Calculated properties

r²SCAN gives the (10-11) surface of Ti11B24As (space group R-3m) an E$_{surf}$ of 2.6 J/m². r²SCAN predicts that CaGeO$_3$ wollastonite has an elongation of the Wulff polyhedron of 1.062, a flatness of the equilibrium crystal shape of 1.59, a largest {hkl} Wulff area fraction of 29 %, a Wulff-shape surface energy Σγ_hkl A$_{hkl}$/ΣA_hkl of 0.90 J/m², a formation energy at a particle size of 5 nm of -2.412 eV atom⁻¹ and a sphericity (Wulff construction) of 0.87. r²SCAN gives the (021) surface of β-Zn2V2O7 (space group C2/m) an E$_{surf}$ of 0.6 J/m². r²SCAN+rVV10 gives an AgCuZnSiTe$_4$(103) slab (space group I$\bar{4}$) an E$_{surf}$ of 0.5 J/m². G0W0 with spin-orbit coupling predicts that La3BiO6 (space group R-3) has a calculated electronic band gap of 4.1 eV. r²SCAN predicts that NbPdGe (space group Pnma) has a cell volume per atom of 16 Å³ per atom. r²SCAN+rVV10 predicts that Tl$_5$Te$_3$ (space group I4/mcm) has a G of 15 GPa and a tensile modulus of 38 GPa. r²SCAN gives a dilute Sb solute in MoSi (space group P4/nmm) a solution energy of Sb relative to its pure element of 1.43 eV, an enthalpy of solution of Sb at saturation of 1.43 eV and a V(cell with one Sb solute) − V(pristine cell) of 9.0 Å3. DD-r²SCANH with spin-orbit coupling predicts that LiMg2GaTe4 (space group I-42m) has an energy by which the lowest direct gap exceeds the band gap with the DD-r2SCANH functional of 0.29 eV. r²SCAN predicts that a La$_2$Ru(110) slab (space group Pnma) has an E$_{surf}$ of 0.8 J/m². r²SCAN gives Lu$_3$Sc$_2$Te$_7$ (space group C2/m) a ΔH$_f$ of -1.4 eV atom⁻¹. r²SCAN+rVV10 predicts that LiN$_3$ (space group C2/m) has a position of the hole polaron level relative to the valence band edge of 1.34 eV and a self-trapping energy E$_{ST}$ of a hole of 0.50 eV. the study of a defect in HSE06 (with r²SCAN+rVV10's lattice and size correction) gives the point defect $\mathrm{In_{Sn}}$ in SrSn$_2$O$_3$ (space group Pcca) a donor level below the CBM (HSE06) of 2.42 eV, a defect acceptor charge transition level (CTL) relative to E$_V$ from the HSE06 hybrid functional of 1.39 eV and a min(E$_T$ − E$_V$, E$_C$ − E$_T$) for the deepest defect level in HSE06 of 1.38 eV. r²SCAN gives a ζ′-Ag$_2$Ga(10$\bar{1}$0) slab a work function of 4.5 eV. r²SCAN gives a C36 MgNi$_2$(10$\bar{1}$0) slab (space group P6$_3$/mmc) a work function of 4.1 eV. r²SCAN+rVV10 predicts that Zr$_2$S$_3$ (space group C2/m) has a G of 52 GPa and a tensile modulus of 129 GPa. HSE06 (on a learned potential's structures, which DFT didn't relax again where its forces were small, with any size correction from that potential's own relaxations, and in HSE06's lattice) gives CaHo$_2$O$_4$ (space group Fd$\bar{3}$m) a HSE06-calculated migration energy E$_m$ of Cu_i along the easiest route of 0.606 eV. r²SCAN predicts that the neutral point defect $\mathrm{V_{Pb}}$ in Pb$_5$Zr$_2$Ti$_3$O$_{15}$ (space group Cm) (under lead-rich conditions) has a formation enthalpy of 4.2 eV. r²SCAN gives the neutral point defect $\mathrm{V_{Ti}}$ in DyTiGe (space group P4/nmm) (under titanium-rich conditions) a formation enthalpy of 2.5 eV. r²SCAN gives Ho$_2$Ni$_3$Si$_5$ (space group Ibam) a cell volume per atom of 15 Å³ per atom. HSE gives Ba$_5$Si$_8$O$_{21}$ (space group C2/c) a calculated electronic band gap of 6.4 eV. r²SCAN predicts that Y$_2$Rh$_3$Ga (space group R$\bar{3}$m) has a Wulff-shape surface energy Σγ_hkl A$_{hkl}$/ΣA_hkl of 1.63 J/m², a largest {hkl} Wulff area fraction of 18 %, a flatness of the equilibrium crystal shape of 1, an elongation of the Wulff polyhedron of 1.03, a sphericity (Wulff construction) of 0.98 and a formation energy at a particle size of 5 nm of -0.683 eV atom⁻¹. r²SCAN predicts that a MgCdSn$_2$P$_4$(114) slab (space group I$\bar{4}$) has an E$_{surf}$ of 0.8 J/m². r²SCAN, against HSE06's band edges gives Mo on Cu's site in Cu2HgGeSeS3 (space group Cm) an ionisation energy of the defect's deepest level with respect to the closer band edge of 0.21 eV, a defect PL peak position of 0.62 eV and a classical energy barrier to non-radiative capture at the defect of 0.83 eV.